We ran GGA-PBEsol on W<sub>7</sub>Co intermetallic (Cmmm) and found that its ρ is 18.41 g/cm3, its average distance from each atom to its closest neighbor is 2.684 Å, its a-axis length is 6.240 Å, its cell parameter along the b axis is 8.825 Å, its unit cell dimension c is 4.408 Å and its mean distance between the tungsten site and the 8 closest atoms is 2.702 Å.

We ran GGA-PBE on SrCaZrTiO6 (P4/n) and found that its ρ is 4.708 g/cm3, its average distance from each atom to its closest neighbor is 2.094 Å, its a-axis length is 5.615 Å and its unit cell dimension c is 8.116 Å.